Calculated properties

Crystal & Space group & Case & expt. & Functional & Remark & Magnetic moment [μB per atom] \\
\hline
intermetallic HoAl₂ & #227 & under uniaxial strain of +3.6% in the [001] direction & unstrained HoAl2 (Fd-3m): saturation moment per atom = 3.05 μB & SCAN+rVV10 & not the ground state; doubtful: the cells may differ in a second way, such as a distortion that only some of them made, so their differences needn't come from the stated change & 1.38 \\
intermetallic MgCo₂Cd & #123 & - & - & PBEsol+SOC & not the ground state & 0.59 \\